Simulation summary

Compound, Space group, System, Functional, Result
cubic ordered In0.25Al0.75P, P-43m, "K_In defect, ordered alloy", r2SCAN meta-GGA, "Q_Bader(K), q = +3 0.79 e; Q_Bader(K), q = 0 0.73 e; Q_Bader(K), q = -2 0.71 e"
tetragonal ordered Ga0.5Al0.5Sb, P-4m2, "K_Ga defect, ordered alloy", r²SCAN+rVV10, "Q_Bader(K), q = 0 0.73 e; Q_Bader(K), q = -2 0.72 e"